Simulation summary

## VTiSi4 (space group Amm2)
PET-OMat-S (machine-learned potential) results
E_f: -0.43 eV/atom

## MoW3O12 (space group P4), Ta dopant on a W site (site 1 of 3), 1/6 substitution
DFT-r2SCAN results
ΔE_sub: -0.22 eV

## AlIn2As3 (space group I-4m2), (100) slab, 8.4 Å thick layer
HSEsol results
CBM depth below vacuum: 3.80 eV

## Mo4Ta (space group R-3m), (0001) slab, 4.6 Å thick layer
SCAN results
remark: doubtful: it includes the strain energy of another functional's geometry
γ_surf: 2.97 J/m²